Computed values

crystal & system & method & remark & ground-state intrinsic atomic orbital (IAO) charge on the silicon atom [e] \\
\hline
SiO$_2$ on the (001) surface of Si$_{0.75}$Ge$_{0.25}$ constrained in plane to the silicon lattice & Si atom (bonded to 3 O at 1.63 to 1.65 Å and 1 Si at 2.52 Å; 1.3 Å from the defect's centre; 4.7 Å into the amorphous SiO2 from the interface) at an O vacancy (charge 0; 5.6 Å into the amorphous SiO2 from the interface) in a stack & DFT-HSE06 & one small model of the interface; the alloy is an ordered stand-in & 1.40 \\